We ran HSE06 on CaCoS2O8 (C2/m, #12) (+1% uniaxial deformation along [100], cell otherwise fixed) and found that its largest spin moment on one atom is 2.772 μB, its energy relative to the unstrained cell is 0.143 meV/atom and its uniaxial stress, positive in tension is 0.930 GPa.
When YTiTa2O8 (P2) is calculated with r2SCAN, the largest spin moment on one atom is 0.852 μB and the median energy of the optical transitions is 7.258 eV.
We ran HSE06 on potassium tetrafluoromanganate(II) (Fmmm, #69) (cell parameters taken from Rb2MnF4) and found that its largest spin moment on one atom is 4.625 μB. In the lab, unstrained K2MnF4 (phase not stated) shows an ordered moment of 4.54 μB (for Mn, 4.2 K, neutron diffraction).
When VInSbF6 (P3, #143) (up-up-down magnetic order) is calculated with rev-vdW-DF2, the largest spin moment on one atom is 2.588 μB and the energy relative to the parallel start is -0.243 meV per V atom.
We ran HSE06 on manganese(II) perrhenate (P-3m1, #164) (remark: not the ground state) and found that its largest spin moment on one atom is 4.357 μB.
We ran HSE06 on Ba2RuFeO6 (Fm-3m, #225) (-1.5% uniaxial strain parallel to [111]) and found that its largest spin moment on one atom is 4.169 μB.
When ZnIrF6 (P-31c, #163) is calculated with HISS, the largest spin moment on one atom is 0.655 μB.
When CsFeI3 (P63/mmc, #194) (spins antiparallel between neighbouring (0001) planes) is calculated with PBEsol, the largest spin moment on one atom is 3.331 μB and the energy relative to the ferromagnetic start is 65.20 meV per Fe atom.
We ran LDA on C10H24Cu2N4O8 (P-1) (at 4 GPa) (remark: not the ground state) and found that its largest spin moment on one atom is 0.000 μB.
We ran LDA on NiMnSb2O8 (Cmmm) and found that its largest spin moment on one atom is 2.603 μB.
We ran PBEsol on MgVO3 (Cmcm, #63) and found that its largest spin moment on one atom is 0.992 μB and its median energy of the optical transitions is 6.499 eV.
When C7H7Cl2CuN7 (P-1, #2) (1.5 GPa) is calculated with mTASK, the largest spin moment on one atom is 0.620 μB.
When LuVAsO (Pmma, #51) is calculated with HSE06, the largest spin moment on one atom is 2.181 μB.
When neptunium triiodide (P63/m, #176) is calculated with r2SCAN (remark: not the ground state), the largest spin moment on one atom is 3.995 μB.
We ran HSE06+D3(BJ) on NdS3 (Cmcm) and found that its largest spin moment on one atom is 2.836 μB.
We ran N12 on MgAg2MnO4 (P2/m) (-2.25% biaxial strain in the (001) plane) and found that its largest spin moment on one atom is 2.621 μB, its energy relative to the unstrained cell is 10.70 meV/atom and its mean in-plane stress, positive in tension is -6.487 GPa.